{"compound": "GaAl", "space_group": "R-3m", "system": "Hg at the Ga position, 1 in 25", "method": "PBE+D3", "remark": "doubtful: it includes the strain energy of another functional's geometry", "substitution energy E_sub [eV]": 0.34}